Simulation summary

At the ωB97M-V with measured sublimation enthalpies level, the reaction MoO2(acac)2(g) + 2 O2(g) → Mo(s) + 10 CO(g) + 7 H2(g) (acac: acetylacetonate) (remark: this method missed its lab check) shows a reaction enthalpy ΔH at T = 298 K of 1.21 eV.
At the r2SCAN+rVV10 level, tetragonal (P42/nmc) ZrO2 with Ce on 12.5% of the cation sites, the dopants occupying adjacent cation planes in turn, normal to the c axis of the polar phase (stress-free, Zr28Ce4O64 cell) (remark: not checked against measurements) shows an isotropic aggregate bulk modulus, (KV + KR)/2 of 188 GPa and a G_VRH of 73 GPa.
According to r2SCAN + Boltzmann transport with a constant mean free path, L12 MgAg3 (r2SCAN structure) (remark: this method missed its lab check; the bands' parts of the mean Hall coefficient nearly cancel, so unequal scattering could change even its sign) has an ordinary Hall coefficient R0 in the weak-field limit at 295 K (negative for electron-like carriers) of -0.319 ×10⁻¹⁰ m³/C.
At the HISS level, selenium on the oxygen site in indium gallium zinc oxide (InGaZnO4) [#10] (with its cations ordered, on the O site with 2 Ga + 2 Zn neighbours at a mean 2.03 Å, net spin 1 μB at charge +1 and 0 μB at charge 0, in a metastable form at charge 0) (remark: one charge is never the lowest (negative U); such values missed their lab check) shows an emission FWHM at 0 K for electron capture in charge state +1 of 0.45 eV and an emission bandwidth at 0 K for hole capture by a center of charge 0 of 0.41 eV.
According to rev-vdW-DF2, an ordered monolayer of the phosphonic acid C12H27O3P (R-PO(OH)2 → RPO3H* + H*, R = dodecyl, H* on a surface anion) on bare (-111) surface of the monoclinic polymorph of HfO2 (remark: not checked against measurements; a small difference, which magnifies errors; at one density or more, a proton has passed between the heads, so the equation gives their average form; at one density or more, protons moved, so the layer isn't quite the equation's product) has a differential reaction energy per molecule from 2.29 to 4.58 molecules/nm² (negative = favorable) of -2.6 eV.
At the DD-RSH-CAM level, Re on Mg's site in MgO [Fm-3m] shows a nearest-neighbour distance dNN of Re (neighbour: O), charge -1 of 2.24 Å and a Re dopant offset from the lattice site at q = -1 of 0.00 Å.
At the a collision-limit estimate on ωB97M-V//PBE0-D3(BJ) level, the gas-phase reaction WF5(hmds) → WF5 + hmds (hmds: bis(trimethylsilyl)amido) (remark: not checked against measurements; unsure, as CCSD(T) disagrees) shows a maximum possible log10 k∞ at 200 °C, k∞ in s⁻¹ of -15.0, a maximum possible log10 k∞ at 300 °C, k∞ in s⁻¹ of -8.5 and a maximum possible log10 k∞ at 400 °C, k∞ in s⁻¹ of -4.0.
At the HSE06+rVV10 on r2SCAN+rVV10 geometries level, one Ni atom on free-standing monolayer 1H-MoS2 with a 21.8° tilt boundary of pentagons and heptagons, with S-S bonds (where it lands, in a periodic sheet of 120 atoms) (remark: the cell has a second, opposite boundary) shows a highest occupied level relative to vacuum on the atom side of -5.80 eV and a LUMO energy relative to the vacuum level on the atom's side of -5.43 eV.
According to PBE0-D3(BJ)/SMD//B3LYP-D4 with no outer waters, the reaction [NbO(OH)3(H2O)2] + NH3 ⇌ [NbO(NH3)(OH)3(H2O)] + H2O in aqueous solution (remark: not checked against measurements, and ωB97M-V/SMD's mean absolute error on binding constants is 8.1 log units) has a logarithm of the equilibrium constant (log_10 K) at 25 °C of 3.9.
At the HSE06 level, w-Zn0.67Mg0.33O with 12.5% Al and 6.25% compensating vacancies on the cation sublattice (stress-free, one quasi-random Zn23Mg16Al6O48 cell, single domain) (remark: not checked against measurements) shows a piezoelectric tensor component e33 of 1.47 C/m², a piezoelectric tensor component e31 of -0.55 C/m², a piezoelectric tensor component e15 of -0.39 C/m² and an effective piezoelectric stress coefficient e31,f of a clamped film of -1.33 C/m².
According to rev-vdW-DF2, S-for-Se substitution in suspended single-layer SnSe with puckered (phosphorene-like) structure (remark: not checked against measurements) has a formation energy when neutral (from α-S and solid Se) of -0.13 eV.
According to ωB97X-D3(BJ), gaseous Si(CH2SiMe3)Cl3⁻ (doublet, anion of: trichloro(trimethylsilylmethyl)silane) has a Hirshfeld charge of the central Si atom of 0.18 e, a Hirshfeld charge on the trimethylsilylmethyl ligand of -0.29 e, a lowest Cl Hirshfeld atomic charge of -0.32 e, a maximum Cl partial atomic charge (Hirshfeld) of -0.24 e, a Hirshfeld spin population on the central Si atom of 0.54 and a Hirshfeld spin population on the trimethylsilylmethyl ligand of 0.06.